{"compound": "fluorinated (001)-oriented m-HfO2 slab with 7.6 bridge-bonded F atoms per nm²", "system": "surface Hf atom (bonded to 4 O and 2 F, and to Cl of the adsorbate; 1.1 Å below the adsorbate-free surface's top heavy atom) beside intact adsorbed Cl2, θ = 0.95 nm⁻²", "method": "HSE06 ΔSCF on r²SCAN+rVV10 geometries", "remark": "its lab check passed, but had no case like this; one of several forms of this termination; the surface is metastable, as it has a lower form; its calibration, in a metal, may not carry over; less sure for a transition metal in a compound", "core-level Hf 4f7/2 binding energy (from the vacuum level of the adsorbate-free surface, calibrated to one measured line) [eV]": 22.74}